Calculated properties

formula  space group  method  result
Zn₈CuPt₄  Pmm2  DFT (r2SCAN)  mean Bader basin volume V_Bader of Pt 19.6 Å^3; mean Bader basin volume V_Bader of Cu 12.1 Å^3; mean Bader basin volume V_Bader of Zn 12.1 Å^3
Ir₃Ba₄O₁₀  Cmce  DFT (r2SCAN)  mean Bader basin volume V_Bader of Ba 22.7 Å^3; mean Bader basin volume V_Bader of Ir 11.7 Å^3; mean Bader basin volume V_Bader of O 12.8 Å^3
Zn₄LaSr₃  P4/mmm  DFT (r2SCAN)  mean Bader basin volume V_Bader of Sr 21.9 Å^3; mean Bader basin volume V_Bader of La 26.4 Å^3; mean Bader basin volume V_Bader of Zn 33.9 Å^3
Ca3Ni2V3O12  I-42d  r2SCAN+U  mean Bader basin volume V_Bader of Ca 11.4 Å^3; mean Bader basin volume V_Bader of Ni 8.8 Å^3; mean Bader basin volume V_Bader of V 7.7 Å^3; mean Bader basin volume V_Bader of O 13.5 Å^3
Nb₄Na₂O₁₁  Cc  DFT (r2SCAN)  mean Bader basin volume V_Bader of Na 9.3 Å^3; mean Bader basin volume V_Bader of Nb 8.9 Å^3; mean Bader basin volume V_Bader of O 13.9 Å^3
Zn₃IrLa₄  P4/mmm  DFT (r2SCAN)  mean Bader basin volume V_Bader of La 24.1 Å^3; mean Bader basin volume V_Bader of Ir 28.9 Å^3; mean Bader basin volume V_Bader of Zn 26.8 Å^3
Cr₃C  Pnma  DFT (r2SCAN)  mean Bader basin volume V_Bader of Cr 9.9 Å^3; mean Bader basin volume V_Bader of C 9.4 Å^3
C₂₄H₃₀S₂Se₄  P1̄  r2SCAN+rVV10  mean Bader basin volume V_Bader of C 9.3 Å^3; mean Bader basin volume V_Bader of H 6.7 Å^3; mean Bader basin volume V_Bader of Se 29.1 Å^3; mean Bader basin volume V_Bader of S 24.5 Å^3
UAg₃Ca₂Se₆  C2/m  r2SCAN+rVV10  mean Bader basin volume V_Bader of Ag 19.8 Å^3; mean Bader basin volume V_Bader of Ca 13.6 Å^3; mean Bader basin volume V_Bader of U 19.7 Å^3; mean Bader basin volume V_Bader of Se 29.7 Å^3
Sm₃K₉Si₁₂O₃₂F₂  P1̄  DFT (r2SCAN)  mean Bader basin volume V_Bader of K 20.6 Å^3; mean Bader basin volume V_Bader of Sm 15.6 Å^3; mean Bader basin volume V_Bader of Si 2.8 Å^3; mean Bader basin volume V_Bader of O 17.6 Å^3; mean Bader basin volume V_Bader of F 20.5 Å^3
Sr2CaSbO6  P21/c  DFT (r2SCAN)  mean Bader basin volume V_Bader of Sr 16.9 Å^3; mean Bader basin volume V_Bader of Ca 11.1 Å^3; mean Bader basin volume V_Bader of Sb 8.7 Å^3; mean Bader basin volume V_Bader of O 15.0 Å^3
K3YSc2S6  C2/m  DFT (r2SCAN)  mean Bader basin volume V_Bader of K 20.6 Å^3; mean Bader basin volume V_Bader of Y 14.3 Å^3; mean Bader basin volume V_Bader of Sc 10.4 Å^3; mean Bader basin volume V_Bader of S 31.8 Å^3